Computed values

Calculations on BaYTeSeH (space group Pmmm) with r²SCAN yield a ΔE_mix vs. P4/mmm BaYSe2H and P4/mmm BaYTe2H of 25.62 meV/atom.